Simulation summary

Crystal & Space group & System & Functional & Remark & Result \\
\hline
Ga4InP2As3 & Imm2 & [010] axis strained uniaxially by -1% & DFT (PBEsol) & - & hole effective mass (harmonic mean over directions) 0.304 mₑ; E(ε) − E(0) 0.861 meV atom⁻¹; tension-positive uniaxial stress -1.158 GPa \\
C12H14N4O6Hg & P-1 & - & rVV10 & doubtful & hole effective mass (harmonic mean over directions) 3.610 mₑ \\
C14H8O2 & P21/c & at 1.5 GPa & r2SCAN+D3(BJ) & doubtful & hole effective mass (harmonic mean over directions) 2.631 mₑ \\
MgAgScSe3 & Cm & - & DFT-LDA & doubtful & hole effective mass (harmonic mean over directions) 1.378 mₑ \\